We ran r2SCAN+rVV10 on skutterudite Ge3Ir2S3 and found that its volume is 17.9 Å³ per atom.

We ran r2SCAN on Be5Si2N6 [No. 25] and found that its volume is 7.7 Å³ per atom.